At the PBEsol ΔSCF on r2SCAN+rVV10 geometries level, a surface Ti atom (bonded to 8 Si, and to Cl of the adsorbate; 0.1 Å above the adsorbate-free surface's top heavy atom; one of 2 alike) beside reacted SOCl2 (split into S (on Si and Ti), O (on Si and Ti) and 2 × Cl (on Ti)) on bare C54-TiSi2(001) (coverage 0.64 per nm²) (remark: its lab check passed, but had no case like this; the thin slab distorts; the surface is metastable, as it has a lower form; other products may be lower) shows a Ti 2p3/2 binding energy shift relative to the substrate peak of 0.80 eV.
According to PBEsol ΔSCF on r2SCAN+rVV10 geometries, a surface Ti atom (bonded to 6 O; 1.4 Å below the adsorbate-free surface's top heavy atom) beside the adsorbed product of the step O-H* + Ti(OEt)4 → O-Ti(OEt)3* + EtOH on hydroxylated anatase TiO2 (001) facet with 4.7 singly coordinated OH groups per nm² (adsorbed at a surface density of 0.78 × 10¹⁴ per cm²) (remark: its lab check passed, but had no case like this; the real surface's full reconstruction is left out; the product may have lower forms; less sure for a transition metal in a compound) has a Ti 2p3/2 binding energy shift relative to the substrate peak of -0.35 eV.
At the PBEsol ΔSCF on r2SCAN+rVV10 geometries level, a surface Ti atom (bonded to 5 N, and to F of the adsorbate; 0.1 Å above the adsorbate-free surface's top heavy atom) beside reacted CF (split into C (on N and Ti) and F (on Ti)) on pristine TiN(100) (adsorbed at a surface density of 0.86 × 10¹⁴ per cm²) (remark: its lab check passed, but had no case like this; other products may be lower) shows a Ti 2p3/2 binding energy shift relative to the substrate peak of 0.77 eV.